| compound | symmetry | functional | remark | result | observed |
|---|---|---|---|---|---|
| Pmc21 ScAlN2(010) [wurtzite (10-10)] on Fd-3m Ge(110), fit 2 | - | r²SCAN+rVV10 | - | separation work 1.66 J/m2; shortest film–substrate distance 1.93 angstrom; interfacial dipole -1.78 eV | - |
| cubic NbN (100)/α-W (110), fit 2 | - | r²SCAN+rVV10 | - | separation work 3.62 J/m2; shortest film–substrate distance 2.16 angstrom; contact potential difference Φ(film) − Φ(substrate) -1.91 eV | - |
| AlN (11-20) on a Ta2O5 (100) substrate | - | r²SCAN+rVV10 with HSE06 band edges | - | VBO (film relative to the substrate) 0.708 eV; CBO (film relative to the substrate) 1.67 eV | - |
| La2Pd4Ge3As | P4mm | r2SCAN | - | shear modulus G 44 GPa; Young's modulus 118 GPa | - |
| Ge4As2Te7 (0001) on a MgTi2O5 (001) substrate | - | r²SCAN+rVV10 with HSE06 band edges | - | VBO (film relative to the substrate) 1.76 eV; CBO (film relative to the substrate) -2.53 eV | - |
| TaO2 (100)/Nb2AlC (0001) | - | r²SCAN+rVV10 | - | separation work 3.01 J/m2; shortest film–substrate distance 2.07 angstrom; contact potential difference Φ(film) − Φ(substrate) -0.0853 eV | - |
| Ta2AgF12 homobilayer | - | r²SCAN+rVV10 | this method failed a lab check: normal stiffness | interlayer normal stiffness 49.7 GPa/nm | - |
| YP (100)/BeTe (100) | - | r²SCAN+rVV10 | - | shortest film–substrate distance 2.15 angstrom; interfacial dipole -1.72 eV | - |
| WSe2 (0001) on a SnF4 (001) substrate, fit 2 | - | r²SCAN+rVV10 with HSE06 band edges | - | VBO (film relative to the substrate) 5.62 eV; CBO (film relative to the substrate) 1.49 eV | - |
| ZnO (10-10)/AlNbO4 (001) | - | r²SCAN+rVV10 | - | separation work 1.12 J/m2; shortest film–substrate distance 1.96 angstrom; interfacial dipole -0.0418 eV | - |
| Pnnm NiSb2(010) on P3121 GeO2(10-10) | - | r²SCAN+rVV10 with HSE06 band edges | this method failed a lab check: a barrier's change between two metals on one substrate | Φ_Bn 1.73 eV; Φ_Bp 3.70 eV | - |
| Re (0001) in contact with baddeleyite-structured ZrO2 (001) | - | r²SCAN+rVV10 with HSE06 band edges | - | Φ_Bn 1.47 eV | - |
| hexagonal YSi2 (10-10)/Bi2O2Se (103) | - | r²SCAN+rVV10 | - | shortest film–substrate distance 1.65 angstrom; interfacial dipole 0.0617 eV | - |
| Ni3Sn4 (100)/Hf2Si (101), fit 2 | - | r²SCAN+rVV10 | - | separation work 3.17 J/m2; shortest film–substrate distance 2.23 angstrom; contact potential difference Φ(film) − Φ(substrate) 0.900 eV | - |
| PdTe2/PdS2 monolayer contact | - | r²SCAN+rVV10 with HSE06 band edges | this method failed a lab check: a barrier's change between two contacts, against spectra | Φ_Bn 0.707 eV; Φ_Bp 1.53 eV | - |
| AlAs–GaAs heterointerface (substrate: In0.205Ga0.795As(001)) | - | HSE06+SOC | - | CBO (second layer relative to the first layer) -0.204 eV; VBO (first layer relative to the second layer) -0.600 eV; computed bandgap of the first layer 1.88 eV; computed bandgap of the second layer 1.08 eV | the interface of AlAs with GaAs: valence band offset 0.4 eV (in size, (110) face, GaAs grown on AlAs at 580 C, XPS); the interface of GaAs with AlAs: conduction band offset 0.29 eV (AlAs's edge is the higher, 300 K) |